bare bixbyite Y2O3(111), F atom (in C5HF6O2; bonded to C, and to Y of the surface) of reacted hexafluoroacetylacetone (enol) (split into C5HF6O2 (on Y) and H (on O)), coverage 0.52 per nm² by r²SCAN+rVV10 (remark: other products may be lower) => bond length F-C 1.38 Å, bond length F-Y (to the surface) 2.71 Å, height above the adsorbate-free surface's top heavy atom 1.4 Å
clean TiN(100) surface, F atom (bonded to C, and to Ti of the surface) of intact adsorbed CF3, adsorbed at a surface density of 0.86 × 10¹⁴ per cm² by r²SCAN+rVV10 => bond length F-C 1.52 Å, bond length F-Ti (to the surface) 2.24 Å, height above the adsorbate-free surface's top heavy atom 2.1 Å